Simulation summary

crystal, space group, system, method, remark, result
hexagonal lanthanum oxide, -, nearest-neighbor Ge_La–N_O pair, HSE06, the host may rearrange around Ge_La–N_O(-2), charge-state transition level (0/2−) referenced to the VBM 3.65 eV; charge-state transition level (0/2−) under the CBM 1.66 eV
Mn2PtS6, C2/m, "(20-1) surface, ending in 3 S over Mn2Pt, from the bulk band edges", HSE06, -, IP 6.3 eV
BaTm2S4, "Pnma, No. 62", "(1 0 1) facet, outermost layer S, subsurface S, Tm, S and S, from the bulk band edges", r2SCAN+rVV10, 4f levels left out, electron affinity χ 4.4 eV
Cd2Si2AsP3, "C2, No. 5", "point defect V_Cd, under the most favorable growth conditions for the defect", r2SCAN with HSE06 band edges, -, defect formation energy with EF halfway between the VBM and CBM 1.62 eV
monoclinic HfO2, P21/c, Si on Hf's site next to interstitial F, HSE06, the host may rearrange around Si_Hf–F_i(0); Si_Hf–F_i can rearrange into a lower defect, charge-state transition level (0/−) referenced to the VBM 1.33 eV; charge-state transition level (0/−) under the CBM 4.36 eV
VW2Mo5, "I4/mmm, No. 139", "(1 1 0) facet, outermost layer W2Mo2, subsurface VMo3 and, on the other side, outermost layer VMo3, subsurface W2Mo2", r2SCAN, -, surface energy averaged over both terminations 3.16 J/m²; tensile surface stress averaged over both faces and all in-plane directions 3.2 N/m
SrGaTaO5, "C2/c, No. 15", "point defect N_O, Wyckoff position 8f (0.1, 0.2, 0.6), at the chemical potential limit most favorable to the defect", r2SCAN with HSE06 band edges, -, defect formation energy with EF halfway between the VBM and CBM 2.25 eV
corundum-type indium oxide, -, "(10-11) facet, outermost layer O, subsurface In", r2SCAN, -, γ_surf 1.7 J/m²